DFT results

## hexagonal VIrCo (No. 194)
MACE-MPA-0 (machine-learned potential) results
lowest zone-center optical phonon frequency (negative if imaginary): 93.10 cm-1

## hexagonal RbCdP (No. 194), at the lattice parameters of KCdP
DFT (r2SCAN) results
lowest zone-center optical phonon frequency (negative if imaginary): 58.64 cm-1